Task: estimate the GGA-PBEsol result for Hf2MnAs2 (space group Cm).
Answer: D_calc 10.90 g cm⁻³, average distance from each atom to its closest neighbor 2.553 Å, a-axis length 13.02 Å, cell length b 3.640 Å, c-axis length 9.540 Å and lattice parameter β (conventional cell) 130.8 deg

Task: estimate the GGA-PBEsol result for ordered AuZn0.5Cd0.5 (space group P2/m).
Answer: D_calc 13.95 g cm⁻³, average distance from each atom to its closest neighbor 2.831 Å, Cd–neighbour distance averaged over the 12 closest atoms 2.891 Å and Zn–neighbour distance averaged over the 12 closest atoms 2.891 Å